Simulation summary

crystal, system, functional, remark, ¹¹⁵In nuclear quadrupole coupling constant (C_Q) [MHz]
amorphous InGaZnO4 generated with a cooling rate of 3 K/ps, "In atom (bonded to 5 O; 3.42 Å from the defect) at an O vacancy (charge +2; the missing O was bonded to 1 In, 1 Ga and 1 Zn; nearest metals Zn at 2.2 Å, Ga at 2.5 Å, In at 2.7 Å, Ga at 3.2 Å and In at 3.4 Å)", HSE06 on r²SCAN geometries, "such values missed their lab check, which had only other elements; a learned potential made the glass", -135